Simulation summary

[EAM (force field)] B2 cobalt aluminide (Pm3̄m): G_Hill = 30.33 GPa, polycrystalline Young's modulus (Hill) = 84.50 GPa, second-order elastic constant C11 = 140.6 GPa, second-order elastic constant C12 = 126.8 GPa, second-order elastic constant C44 = 71.42 GPa [experiment: Young's modulus = 294 GPa (B2)]
[SevenNet-0 (machine-learned potential)] MnCo₂Ni (Pmm2): G_Hill = 53.43 GPa, polycrystalline Young's modulus (Hill) = 141.8 GPa, VRH Poisson's ratio = 0.327, v_L (polycrystal) = 4.860 km/s, speed of sound (shear waves, polycrystal) = 2.463 km/s, θ_D from elastic constants = 370.6 K
[PBE] rock-salt CaS (Fm-3m): G_Hill = 39.18 GPa, polycrystalline Young's modulus (Hill) = 95.69 GPa, second-order elastic constant C11 = 123.5 GPa, second-order elastic constant C12 = 24.02 GPa, second-order elastic constant C44 = 33.38 GPa, VRH Poisson's ratio = 0.221
[MACE-MPA-0+D3(BJ) (machine-learned potential)] CdZnGeO₄ (Pmma): G_Hill = 54.82 GPa, polycrystalline Young's modulus (Hill) = 146.3 GPa, highest Γ-point phonon frequency of the simulation cell = 720.0 cm-1, VRH Poisson's ratio = 0.335, v_L (polycrystal) = 5.955 km/s, speed of sound (shear waves, polycrystal) = 2.968 km/s
[rigid-ion Morse (force field)] Co₂Cr₃FeO₈ (R3̄m) (remark: not the ground state): G_Hill = 73.75 GPa, polycrystalline Young's modulus (Hill) = 194.6 GPa, highest Γ-point phonon frequency of the simulation cell = 826.7 cm-1, excess enthalpy over a mechanical mixture of Fd3̄m CoFe₂O₄ and Fd3̄m CoCr₂O₄ = 0.480 meV per atom, VRH Poisson's ratio = 0.320, v_L (polycrystal) = 7.325 km/s
[MACE-MPA-0+D3(BJ) (machine-learned potential)] CdInGaSe₄ (I4̄): G_Hill = 18.22 GPa, polycrystalline Young's modulus (Hill) = 47.03 GPa, second-order elastic constant C11 = 51.52 GPa, second-order elastic constant C12 = 29.94 GPa, second-order elastic constant C13 = 30.28 GPa, second-order elastic constant C33 = 52.49 GPa
[PET-MAD-S 1.6 (machine-learned potential)] Ti4Ru2C3N3 (Pm): G_Hill = 122.6 GPa, polycrystalline Young's modulus (Hill) = 315.5 GPa, highest Γ-point phonon frequency of the simulation cell = 715.5 cm-1, VRH Poisson's ratio = 0.286, v_L (polycrystal) = 7.941 km/s, speed of sound (shear waves, polycrystal) = 4.345 km/s
[PET-OMat-S (machine-learned potential)] Sr7CaIn2Bi2 (Fmm2): G_Hill = 10.65 GPa, polycrystalline Young's modulus (Hill) = 27.49 GPa, highest Γ-point phonon frequency of the simulation cell = 162.5 cm-1, excess enthalpy over a mechanical mixture of P4mm Ca₄InBi and P4mm Sr₄InBi = -10.88 meV per atom, VRH Poisson's ratio = 0.290, v_L (polycrystal) = 2.844 km/s